First-principles data

Task: estimate the LAK on r2SCAN geometries result for a Zn atom (bonded to 4 O; 3.78 Å from the defect) at an O vacancy holding one H (charge +1; as H on metal; the missing O was bonded to 2 In and 2 Zn; nearest metals Zn at 1.7 Å, In at 2.5 Å, In at 2.7 Å, Zn at 2.8 Å and Ga at 3.1 Å) in amorphous In-Ga-Zn oxide (In:Ga:Zn = 5:1:3) (remark: such values missed their lab check; a learned potential made the glass; includes a lasting rearrangement of the glass).
Answer: ⁶⁷Zn quadrupolar coupling constant C_Q 14.2 MHz

Q: What does HSE06 on r2SCAN geometries give for a Zn atom (bonded to 4 O; 3.80 Å from the defect) at an O vacancy holding two H (charge +2; as one H on metal and a hydroxyl; the missing O was bonded to 1 In, 1 Ga and 2 Zn; nearest metals Ga at 1.9 Å, Zn at 2.0 Å, Zn at 2.2 Å, In at 3.1 Å and Ga at 3.5 Å) in non-crystalline In–Ga–Zn oxide with [In]:[Ga]:[Zn] = 1:3:6 (remark: such values missed their lab check; a learned potential made the glass; the sign means little, as η is near 1)?
A: The ⁶⁷Zn quadrupolar coupling constant C_Q is 14.0 MHz.

Task: estimate the HSE06 on r2SCAN geometries result for a Zn atom (bonded to 4 O; 3.33 Å from the defect) at interstitial H (charge -1; as H on metal; nearest metals In at 1.8 Å, In at 2.9 Å, Zn at 3.3 Å, In at 3.4 Å and Zn at 3.5 Å) in low-density a-InGaZnO4 model with ρ = 5.24 g·cm⁻³ (remark: such values missed their lab check; a learned potential made the glass; usually not the lowest form at this charge).
Answer: ⁶⁷Zn quadrupolar coupling constant C_Q 20.5 MHz

Q: What does HSE06 on r2SCAN geometries give for a Zn atom (bonded to 4 O; 3.96 Å from the defect) at interstitial H (charge +1; as a hydroxyl; nearest metals Zn at 2.4 Å, Zn at 2.6 Å, Zn at 2.6 Å, In at 2.7 Å and Zn at 2.8 Å) in a-In-Zn-O (cation ratio In:Zn = 1:2) (remark: such values missed their lab check; a learned potential made the glass; the sign means little, as η is near 1)?
A: The ⁶⁷Zn quadrupolar coupling constant C_Q is 21.9 MHz.

Task: estimate the LAK on r2SCAN geometries result for a Zn atom (with a share of the trapped electrons; neighbours O at 1.96 and 2.01 Å; nearest metal Zn at 2.45 Å; 1.54 Å from the defect) at an O vacancy holding one H (charge -1; as H on metal; the missing O was bonded to 1 Ga and 3 Zn; nearest metals Zn at 1.5 Å, Zn at 1.6 Å, Zn at 1.8 Å, Zn at 2.0 Å and Zn at 3.3 Å) in amorphous Ga-Zn oxide (Ga:Zn = 1:2) (remark: such values missed their lab check; a learned potential made the glass; metals trap two of the electrons, and in HSE06 such forms are almost never as stable as charge +1).
Answer: ⁶⁷Zn quadrupolar coupling constant C_Q 44.7 MHz and electric-field-gradient (EFG) asymmetry η 0.28

Q: What does LAK on r2SCAN geometries give for a Zn atom (bonded to 4 O; 3.90 Å from the defect) at interstitial H (charge -1; as a hydroxyl; nearest metals Zn at 2.2 Å, Zn at 2.7 Å, In at 2.7 Å, Zn at 2.7 Å and Zn at 2.8 Å) in non-crystalline In–Ga–Zn oxide with [In]:[Ga]:[Zn] = 1:1:4 (remark: such values missed their lab check; a learned potential made the glass; it may ionize in a larger cell; metals trap two of the electrons, and in HSE06 such forms are almost never as stable as charge +1)?
A: The ⁶⁷Zn quadrupolar coupling constant C_Q is -13.6 MHz.

Q: What does r2SCAN give for a Zn atom (neighbours O at 1.98, 1.99 and 2.01 Å; H at 1.67 Å; nearest metal Zn at 2.73 Å; 1.67 Å from the defect) at an O vacancy holding one H (charge +1; as H on metal; the missing O was bonded to 1 In, 1 Ga and 2 Zn; nearest metals Zn at 1.9 Å, Zn at 1.9 Å, In at 2.3 Å, Ga at 2.9 Å and Ga at 3.6 Å) in non-crystalline In–Ga–Zn oxide with [In]:[Ga]:[Zn] = 1:1:2 (remark: such values missed their lab check; a learned potential made the glass)?
A: The ⁶⁷Zn quadrupolar coupling constant C_Q is 22.7 MHz and the electric-field-gradient (EFG) asymmetry η is 0.28.

Task: estimate the HSE06 on r2SCAN geometries result for a Zn atom (bonded to 4 O at 1.91 to 2.08 Å) in a-In-Zn-O (cation ratio In:Zn = 2:1) (defect-free, quenched sample 2) (remark: such values missed their lab check; a learned potential made the glass; the sign means little, as η is near 1).
Answer: ⁶⁷Zn quadrupolar coupling constant C_Q -16.0 MHz

Q: What does LAK on r2SCAN geometries give for a Zn atom (bonded to 4 O; 3.43 Å from the defect) (the lower in coupling of 2 such) at an O vacancy holding two H (charge 0; as two H on metals; the missing O was bonded to 3 In; nearest metals In at 2.0 Å, In at 2.3 Å, In at 2.8 Å, Zn at 3.5 Å and Zn at 3.6 Å) in amorphous In-Zn oxide (In:Zn = 1:5) (remark: such values missed their lab check; a learned potential made the glass)?
A: The ⁶⁷Zn quadrupolar coupling constant C_Q is 30.3 MHz.

Task: estimate the HSE06 on r2SCAN geometries result for a Zn atom (bonded to 4 O; 3.00 Å from the defect) at interstitial H (charge +1; as a hydroxyl; nearest metals Zn at 2.3 Å, Zn at 2.4 Å, In at 2.6 Å, In at 2.6 Å and In at 2.8 Å) in non-crystalline In–Ga–Zn oxide with [In]:[Ga]:[Zn] = 3:1:2 (remark: such values missed their lab check; a learned potential made the glass).
Answer: ⁶⁷Zn quadrupolar coupling constant C_Q 28.5 MHz

Q: What does LAK on r2SCAN geometries give for a Zn atom (neighbours O at 1.85, 1.87 and 1.91 Å; nearest metal In at 3.01 Å; 2.28 Å from the defect) at an O vacancy (charge +2; the missing O was bonded to 1 In, 1 Ga and 2 Zn; nearest metals Zn at 2.3 Å, Zn at 2.3 Å, Ga at 2.9 Å, Ga at 3.2 Å and In at 3.7 Å) in non-crystalline In–Ga–Zn oxide with [In]:[Ga]:[Zn] = 4:2:3 (remark: such values missed their lab check; a learned potential made the glass; includes a lasting rearrangement of the glass)?
A: The ⁶⁷Zn quadrupolar coupling constant C_Q is 60.5 MHz and the electric-field-gradient (EFG) asymmetry η is 0.20.

Task: estimate the HSE06 on r2SCAN geometries result for a Zn atom (bonded to 4 O; 2.45 Å from the defect) at an O vacancy (charge 0; the missing O was bonded to 1 In and 3 Zn; nearest metals In at 1.5 Å, Zn at 1.7 Å, Zn at 2.4 Å, Zn at 2.4 Å and In at 3.4 Å) in a-In-Zn-O (cation ratio In:Zn = 1:1) (remark: such values missed their lab check; a learned potential made the glass).
Answer: ⁶⁷Zn quadrupolar coupling constant C_Q 29.6 MHz

Task: estimate the LAK on r2SCAN geometries result for a Zn atom (bonded to 4 O at 1.90 to 2.10 Å) in amorphous In-Zn oxide (In:Zn = 1:3) (defect-free, quenched sample 3) (remark: such values missed their lab check; a learned potential made the glass; the sign means little, as η is near 1).
Answer: ⁶⁷Zn quadrupolar coupling constant C_Q -18.5 MHz

Q: What does LAK on r2SCAN geometries give for a Zn atom (bonded to 4 O and 1 H; to 5 O without the defect; 1.92 Å from the defect) at an O vacancy holding one H (charge -1; as H on metal; the missing O was bonded to 1 In and 2 Ga; nearest metals In at 1.6 Å, Ga at 1.7 Å, Ga at 2.0 Å, Zn at 3.4 Å and In at 3.8 Å) in amorphous In-Ga-Zn oxide (In:Ga:Zn = 1:2:1) (remark: such values missed their lab check; a learned potential made the glass; metals trap two of the electrons, and in HSE06 such forms are almost never as stable as charge +1)?
A: The ⁶⁷Zn quadrupolar coupling constant C_Q is 30.3 MHz.

Task: estimate the r2SCAN result for a Zn atom (bonded to 4 O; 3.69 Å from the defect) at an O vacancy holding one H (charge +1; as H on metal; the missing O was bonded to 2 Ga and 2 Zn; nearest metals Zn at 1.6 Å, Zn at 1.9 Å, Ga at 3.1 Å, Zn at 3.1 Å and Ga at 3.2 Å) in amorphous Ga-Zn oxide (Ga:Zn = 1:1) (remark: such values missed their lab check; a learned potential made the glass; includes a lasting rearrangement of the glass).
Answer: ⁶⁷Zn quadrupolar coupling constant C_Q -15.9 MHz and electric-field-gradient (EFG) asymmetry η 0.43

Q: What does LAK on r2SCAN geometries give for a Zn atom (bonded to 4 O; 3.33 Å from the defect) at an O vacancy (charge 0; the missing O was bonded to 3 In; nearest metals In at 1.3 Å, In at 2.2 Å, In at 3.0 Å, Zn at 3.3 Å and In at 3.3 Å) in amorphous In-Ga-Zn oxide (In:Ga:Zn = 5:1:6) (remark: such values missed their lab check; a learned potential made the glass; includes a lasting rearrangement of the glass)?
A: The ⁶⁷Zn quadrupolar coupling constant C_Q is 25.8 MHz.